Simulation summary

- adsorbed Mo(CH2CCH2) on Mo(321): optB88-vdW//rev-vdW-DF2 (remark: the same calculation in rev-vdW-DF2 missed its lab check) formation energy w.r.t. Mo(s) + CH4(g) + H2(g) 2.25 eV
- adsorbed CCHCCHC on Ru(0001): optB88-vdW//rev-vdW-DF2 (remark: the same calculation in rev-vdW-DF2 missed its lab check) formation energy relative to CH4(g) and H2(g) 5.20 eV
- substitutional F at the O site in amorphous InGaZnO4, on the site of the oxygen atom that had bonds of 1.82, 2.01 and 2.11 Å to Ga, Zn and In, E_F at the bottom of the conduction band, with respect to ½F2 and ½O2: HSE06 (relaxed in HSE06) (remark: a learned potential made the glass; not checked against measurements; one site in one model; the ion has left its site, so it's more like an interstitial near a neutral vacancy) E_f (q = -1) 0.07 eV